Calculated properties

We ran PET-MAD-S 1.6 (machine-learned potential) on CdZnS2 in P3m1 (+2% biaxial strain in the (0001) plane) and found that its elastic strain energy is 5.733 meV atom⁻¹ and its average of the two in-plane principal stresses (tension taken as positive) is 2.020 GPa.
We ran GFN1-xTB (tight binding) on NbWMo₂S₈ in P3m1 (+0.75% uniaxial strain along [1-100]) and found that its mean atomic volume is 17.2 A^3/atom.
When In₄AlAs₃Sb₂ in Cm is calculated with PET-OMat-S (machine-learned potential), the E_form is -0.20 eV/atom.
When a sheet of MoSnSe4 is calculated with HSE03 (remark: doubtful: this k-mesh is coarse for a metal), the workfunction is 5.32 eV.
When LiCdBi in F-43m (on the lattice of LiMgBi) is calculated with DFT (PBEsol), the calculated electronic band gap is 0.00 eV.
We ran DFT (PBE) on gray antimony (Sb) and found that its unit-cell edge length a is 4.379 angstrom, its unit-cell parameter c is 11.48 angstrom, its ρ_calc is 6.363 g cm⁻³ and its nearest-neighbor distance averaged over all atoms is 2.954 angstrom. When it is measured, a = 4.308 Å (grey, rhombohedral) and the density is 6.7 g/cm³ (rhombohedral, 293 K).
When SnHf₃O₈ in P3m1 (-0.8% biaxial strain in the (0001) plane) is calculated with SevenNet-0 (machine-learned potential), the elastic strain energy is 0.945 meV atom⁻¹ and the average of the two in-plane principal stresses (tension taken as positive) is -0.625 GPa.
We ran DFT-LDA on ordered GaTe₀.₅Se₀.₅ in P6̄m2 (P-6m2 order with 30% unlike pairs) (remark: doubtful: it includes the strain energy of another functional's geometry) and found that its E_rel (reference: P3m1 ordering, 40% unlike pairs) is -0.509 meV atom⁻¹.